Calculated properties

compound  space group  method  incompressibility [GPa]
Ca3Ga2N4  C2/c, No. 15  DFT (r2SCAN)  117